Simulation summary

formula  symmetry  case  theory  remark  distance of the anion vacancy's deepest level from a band edge, by DD-RSH-CAM [eV]  defect's donor level by DD-RSH-CAM, below the conduction-band bottom [eV]
Ba2CaBi2  #36  missing Bi atom  the study of a defect in DD-RSH-CAM (with r2SCAN+rVV10's lattice and size correction)  -  0.54  0.09
HgCdTe2  P-4m2  Te vacancy  the study of a defect in DD-RSH-CAM (with r2SCAN+rVV10's lattice and size correction)  -  0.36  0.36
beta-As2Te3  -  missing Te atom  a hydrogen-like model (on r2SCAN+rVV10's band mass)  a hydrogen-like estimate  0.00  0.00